Computed values

DFT-HSE06 predicts that IrSrSi (P4/nmm, tetragonal) has a formation energy of -0.84 eV per atom.

DFT-HSE06 predicts that Li$_{2}$CsF$_{3}$ (I4/mmm, tetragonal) has a volume per atom of 13.7 Å^3/atom.

DFT-r2SCAN predicts that BaMgAsBr (P4/nmm) has a hole effective mass m$_{h}$* harmonically averaged over directions of 0.987 m0.

r²SCAN+SOC predicts that MoTi$_{5}$ (P4/mmm, tetragonal) has a density of electronic states g(E) within roughly 0.2 eV on either side of the Fermi level of 1.783 states/eV per atom.

DFT-r2SCAN gives Ti2TaGe (Fm-3m) (on the lattice of Ti2TaSn) an average nearest-neighbour interatomic distance of 2.843 angstrom and a Ge-site bond length averaged over the 8 nearest neighbours of 2.843 angstrom.

DFT-r2SCAN gives SnSrS$_{2}$ (R$\bar{3}$m, rhombohedral) (in the unit cell of SrPbS$_{2}$) an average nearest-neighbour interatomic distance of 3.004 angstrom and a Sn-site bond length averaged over the 6 nearest neighbours of 2.998 angstrom.

DFT-HSE06 gives HgZnTe2 (P-4m2) a lowest zone-center optical phonon frequency (negative if imaginary) of 21.94 1/cm.

r²SCAN+D4 predicts that LuMgNO (Pmma, orthorhombic) has an ε(0) of 48.8.